Simulation summary

At the r²SCAN level, the (114) surface of Ga2Pd5Y [I4/mmm, tetragonal] (outermost layer 2 Pd, subsurface YPdGa2) shows a tensile surface stress averaged over directions of 2.3 N/m. According to r2SCAN+rVV10, the (010) surface of IrBa8O2 [C2/m, monoclinic] (outermost layer 2 Ba, subsurface Ba4IrO2) has a tensile surface stress averaged over directions of 0.2 N/m. At the r²SCAN level, the (11-20) surface of Ni2Ga [P63/mmc] (ending in Ni2Ga over Ni2Ga) shows a tensile surface stress averaged over directions of 4.0 N/m. According to r²SCAN, the (110) surface of InMgCa3 [Cmcm, orthorhombic] (outermost layer Ca, subsurface In, Ca and Mg) has a tensile surface stress averaged over directions of 0.5 N/m.